First-principles data

Formula, Space group, Theory, Result
PdS2Se4Ta2, "C2/m, #12", r2SCAN+rVV10, mean Pd Bader volume 17.9 Å³; mean Ta Bader volume 12.6 Å³; mean Se Bader volume 25.4 Å³; mean S Bader volume 23.2 Å³
LuO6RbSe2, "P63mc, #186", r2SCAN, basal-plane hole effective mass 4.6 m0; effective mass of holes in the c direction 2.0 m0